First-principles data

When the calcium platinum germanide Ca4Pt7Ge6 (Im-3m, No. 229) is calculated with r²SCAN, the volume per atom is 18 Å^3/atom.

We ran r²SCAN on LaRh2Al5 intermetallic (Immm, No. 71) and found that its volume per atom is 18 Å^3/atom.

We ran r²SCAN on Y2Pd2O5 (P42/m) and found that its volume per atom is 12 Å^3/atom.

We ran r²SCAN on Ag2AuGa intermetallic (Pnma, No. 62) and found that its volume per atom is 18 Å^3/atom.

We ran r²SCAN on the strontium copper ruthenium oxide Sr3Cu2RuO9 (P-3m1, No. 164) and found that its volume per atom is 12 Å^3/atom.

We ran r²SCAN on CsY(BH4)4 (I41/a) and found that its volume per atom is 12 Å^3/atom.

When the lead titanium sulfide PbTiS2 (R-3m, No. 166) is calculated with r²SCAN, the volume per atom is 22 Å^3/atom.

When K2OsO3 (P63/m) is calculated with r²SCAN, the volume per atom is 21 Å^3/atom.

When the calcium hafnium zirconium phosphide Ca3Hf2ZrP6 (C2/m, No. 12) is calculated with r²SCAN, the volume per atom is 21 Å^3/atom.

We ran r²SCAN on Ni2MnGe (P4/mmm) and found that its volume per atom is 12 Å^3/atom.

We ran r²SCAN on Sc2Ga2Te (R-3m) and found that its volume per atom is 21 Å^3/atom.

When Rb4At3Br (Cmmm, No. 65) is calculated with r2SCAN+rVV10, the volume per atom is 49 Å^3/atom.

When Zr2Au6Zn intermetallic (C2/m, No. 12) is calculated with r²SCAN, the volume per atom is 18 Å^3/atom.

When MgAg2Sn intermetallic (P4/mmm, No. 123) is calculated with r²SCAN, the volume per atom is 19 Å^3/atom.

We ran r²SCAN on NiPd2Zn3 intermetallic (P-3m1, No. 164) and found that its volume per atom is 13 Å^3/atom.

When NaHgCrCl6 (P-31c) is calculated with r2SCAN+U+rVV10, the volume per atom is 24 Å^3/atom.

We ran r2SCAN+U on the potassium iron osmium oxide K3FeOs2O9 (P-3m1, No. 164) and found that its volume per atom is 12 Å^3/atom.

When Li5Au2Tl intermetallic (I4/mmm, No. 139) is calculated with r²SCAN, the volume per atom is 17 Å^3/atom.

We ran r2SCAN+U on MnSO4F (P-1, No. 2) and found that its volume per atom is 12 Å^3/atom.

When Hf2La2O5Te2 (I4/mmm, No. 139) is calculated with r2SCAN+rVV10, the volume per atom is 20 Å^3/atom.

When the strontium bismuth zirconium oxide SrBi2ZrO6 (R3, No. 146) is calculated with r²SCAN, the volume per atom is 16 Å^3/atom.

When La2Pd4InAl intermetallic (P-3m1, No. 164) is calculated with r²SCAN, the volume per atom is 22 Å^3/atom.

When the lead indium plutonium chloride PbInPuCl6 (P-31c, No. 163) is calculated with r2SCAN+rVV10, the volume per atom is 33 Å^3/atom.

We ran r2SCAN+rVV10 on PdS2O5 (Cmcm, No. 63) and found that its volume per atom is 14 Å^3/atom.

When the barium gold zinc antimonide Ba3Au2Zn2Sb4 (P-3m1, No. 164) is calculated with r2SCAN+rVV10, the volume per atom is 30 Å^3/atom.

When La5Bi3 intermetallic (P63/mcm, No. 193) is calculated with r2SCAN+rVV10, the volume per atom is 34 Å^3/atom.

We ran r2SCAN+rVV10 on W(PO4)2 (P-3m1) and found that its volume per atom is 12 Å^3/atom.

When TiPtGa intermetallic (P63/mmc, No. 194) is calculated with r²SCAN, the volume per atom is 15 Å^3/atom.

We ran r²SCAN on the cerium cobalt phosphide CeCoP (I41md, No. 109) and found that its volume per atom is 17 Å^3/atom.

We ran r²SCAN on the zirconium tin silicide Zr5Sn3Si (P63/mcm, No. 193) and found that its volume per atom is 21 Å^3/atom.

We ran r²SCAN on Zr3Co2B2N3 (I4/mmm, No. 139) and found that its volume per atom is 11 Å^3/atom.

We ran r²SCAN on MnNi14Ga intermetallic (Amm2, No. 38) and found that its volume per atom is 11 Å^3/atom.